{"compound": "tetragonal (P42/nmc) Hf0.75Zr0.25O2 with Gd on 6.25% of the cation sites and compensating vacancies on 1.56% of the O sites", "system": "stress-free, one quasi-random Hf23Zr7Gd2O63 cell", "method": "r2SCAN+rVV10", "average dynamical charge of Gd, Born (transverse) [e]": 4.03, "average dynamical charge of Hf, Born (transverse) [e]": 5.26, "average dynamical charge of Zr, Born (transverse) [e]": 5.38, "average dynamical charge of O, Born (transverse) [e]": -2.65}